Computed values

Q: What does DFT (PBEsol) give for GeZnO2 in P4/nmm?
A: The lattice parameter a is 3.810 Å, the unit cell dimension c is 8.039 Å, the ρ_calc is 4.838 g/cm3 and the mean nearest-neighbour distance is 2.047 Å.

Task: estimate the DFT (r2SCAN) result for CdZn2Mg3O6 in Pm.
Answer: lattice parameter a 5.674 Å, b lattice parameter 3.275 Å, unit cell dimension c 8.089 Å, ρ_calc 4.552 g/cm3, mean nearest-neighbour distance 1.984 Å and β (conventional cell) 90.16 °